Simulation summary

GGA-PBEsol gives rhombohedral magnesium metastannate (R3̄) (R3̄ configuration, 62% heteroatomic pairs) a formation energy from the elements of -2.10 eV/atom.
r2SCAN meta-GGA gives trigonal BeZn₃S₄ (P3m1) (-2% equibiaxial strain in (112̄0)) a hole effective mass (harmonic mean over directions) of 0.564 mₑ, a strain-induced change in total energy of 7.473 meV atom⁻¹ and a mean in-plane normal stress in the tension-positive convention of -3.166 GPa.